DFT results

When an O interstitial at the Σ3 (112)[1-10] symmetric tilt grain boundary of CsCl-type NiAl (2.49 solute atoms per nm²) is calculated with DFT-r2SCAN, the shortest O-Al distance is 1.79 Å, the shortest O-Ni distance is 1.96 Å, the Bader charge of the O solute is -1.75 e and the expansion normal to the boundary, relative to the clean one is 0.17 Å.

We ran DFT-r2SCAN on O bound to the Ti vacancy in tetragonal Al3Ti (space group #139) (O next to 3 Al and 1 Ti) and found that its shortest O-Al distance is 1.82 Å, its shortest O-Ti distance is 2.22 Å, its distance of O from the nearest ideal Al site (an occupied one) is 1.59 Å and its distance of O from the nearest vacated Ti site is 1.8 Å.

We ran DFT-r2SCAN on O (interstitial) at a grain boundary in RuAl (CsCl prototype, asymmetric Σ75, (3 -4 0)/(2 -11 10), 52.2°) (site ranked 41 of 127 from the most stable by a learned potential, 0.75 solute atoms per nm²) and found that its shortest O-Al distance is 1.85 Å, its Bader charge of the O solute is -1.48 e and its Voronoi volume of the O solute is 9.2 Å³.

When an O interstitial in cubic Al (space group #225) (most stable site, O next to 4 Al) is calculated with DFT-r2SCAN, the shortest O-Al distance is 1.87 Å and the distance of O from the nearest ideal Al site is 1.73 Å.

When O interstitial migration in cubic ScAl3 (space group #221) (at the highest saddle for diffusion in three dimensions, O next to 3 Al and 2 Sc) is calculated with DFT-r2SCAN, the shortest O-Al distance is 1.82 Å, the shortest O-Sc distance is 2.19 Å, the distance of O from the nearest ideal Al site is 1.63 Å and the length of O's hop is 1.03 Å.

When O interstitial migration in hexagonal AlTi2C (space group #194) (at the highest saddle for diffusion in three dimensions, O next to 1 Al and 3 Ti, host C displaced off the lattice sites) is calculated with DFT-r2SCAN, the shortest O-Al distance is 1.74 Å, the shortest O-Ti distance is 1.95 Å, the distance of O from the nearest ideal Al site (an occupied one) is 1.43 Å and the distance of O from the nearest vacated C site is 2.6 Å.